compound; symmetry; case; method; remark; result
Ca₂CrReO₆; Fm3̄m, no. 225; -; PBE+U; doubtful; "electronic DOS in a window of about ±0.4 eV centered on the Fermi energy 0.224 states/eV per atom; spin polarization P close to the Fermi level -93.34 %; maximum local spin moment 2.670 μB"
KIn2Ga2; I4/mmm; neutral K-on-In antisite, 25-atom cell; r²SCAN; -; electronic DOS in a window of about ±0.4 eV centered on the Fermi energy 0.303 states/eV per atom
β-brass (CuZn); Pm-3m; Li substituting for Zn, 12.5% Li; GGA-PBEsol; doubtful: the k-mesh, or the interpolation on it, may be too coarse; electronic DOS in a window of about ±0.4 eV centered on the Fermi energy 0.277 states/eV per atom
La₆In₂CO; P4/mmm, no. 123; -; r²SCAN; -; electronic DOS in a window of about ±0.4 eV centered on the Fermi energy 0.555 states/eV per atom